DFT results

Task: estimate the GGA-PBEsol result for the (001) surface of MgFe2O3 (I4/mmm) (12.9 Å film).
Answer: magnetization M 1.3 μB per atom

Task: estimate the LDA result for trigonal ordered In<sub>0.5</sub>Ga<sub>0.5</sub>Sb(11-20) surface (No. 156) (6.7 Å film).
Answer: surface energy per unit area 0.5 J/m²

Q: What does r²SCAN give for ZB GaAs(110) surface (22.0 Å film)?
A: The surface energy per unit area is 0.7 J/m².
When it is measured, the surface energy is 0.87 J/m² ((110) face, fracture energy, fracture experiments).

Q: What does GGA-PBEsol give for tetragonal Al3 As2 P1(100) surface (No. 119) (5.9 Å film)?
A: The calculated band gap E<sub>g</sub> is 0.2 eV.

Task: estimate the MACE-MPA-0 (machine-learned potential) result for rhombohedral Al1 In1 O3(11-20) surface (No. 161) (10.3 Å film).
Answer: surface energy per unit area 1.2 J/m²

Q: What does LDA give for Sb substituting for Sn (site 3 of 3) in Ti2Sn3S5Se5 (P3m1) (16.7% Sb) (remark: doubtful)?
A: The total spin magnetic moment of the cell is 0.029 Bohr magnetons and the largest local magnetic moment (spin contribution) is 0.005 Bohr magnetons.

Q: What does r²SCAN give for a neutral Cu monovacancy (V<sub>Cu</sub>) in tetragonal Ag1 Cu1 In4 (No. 97) (24-atom cell)?
A: The mean outward displacement of first-shell atoms from the defect site is -0.030 angstrom and the maximum atomic displacement in the host lattice is 0.115 angstrom.

Task: estimate the GGA-PBEsol result for neutral H in an interstitial position (H<sub>i</sub>) in tetragonal Nb5 Te4 (No. 87) (27-atom cell, Nb-rich).
Answer: energy of formation -0.2 eV

Task: estimate the HSE06 result for a neutral W vacancy (next to 5 S and 1 Se) in a sheet of W3S5Se (27-atom cell) (remark: doubtful).
Answer: electron affinity (EA) 5.1 eV

Q: What does MACE-MPA-0 (machine-learned potential) give for trigonal As2 Ba1 Li2 Mg1 O8 (No. 147)?
A: The volume per atom is 12 Å^3/atom.

Q: What does r²SCAN give for orthorhombic ordered Al<sub>2</sub>Zr<sub>0.5</sub>Ti<sub>0.5</sub>O<sub>5</sub> (No. 38)?
A: The harmonic average of the effective mass of holes over crystal directions is 1.123 m_0, the Voigt–Reuss–Hill shear modulus is 88.59 GPa, the VRH-averaged elastic modulus E is 229.5 GPa, the ν (Hill average) is 0.295, the v<sub>L</sub> (polycrystal) is 8.765 km s⁻¹ and the transverse sound velocity v<sub>t</sub> of the polycrystalline aggregate is 4.724 km s⁻¹.

Q: What does PET-OMat-S (machine-learned potential) give for monoclinic ordered SnS<sub>1.25</sub>Te<sub>0.5</sub>Se<sub>0.25</sub> (No. 8)?
A: The bulk modulus is 34 GPa.

Q: What does PBE+D3(BJ) give for a 2D sheet of monoclinic C1 I1 Y1 (No. 12) (1 layer)?
A: The average nearest-neighbor distance ⟨d<sub>NN</sub>⟩ is 2.247 angstrom, the vertical distance between the top and bottom atoms is 6.953 angstrom, the lattice parameter a is 3.865 angstrom and the lattice constant b is 7.215 angstrom.

Task: estimate the GGA-PBEsol result for a (100) surface slab of Ga3 Zr1 (about 10 Å thick, with Al for the outermost Ga).
Answer: electronic DOS in a window of about ±0.2 eV centered on the Fermi energy 0.631 states/eV per atom

Q: What does SevenNet-l3i5+D3(BJ) (machine-learned potential) give for substitutional Br on the S site (Br<sub>S</sub>) in trigonal ordered HfS<sub>0.5</sub>Se<sub>1.5</sub> (No. 156) (1 in 4)?
A: The substitutional energy is 0.1 eV.

Task: estimate the PW91 result for TiSi2-type TiGe<sub>2</sub>(100) surface (3.8 Å film) (remark: doubtful: it includes the strain energy of another functional's geometry).
Answer: surface energy per unit area 1.3 J/m²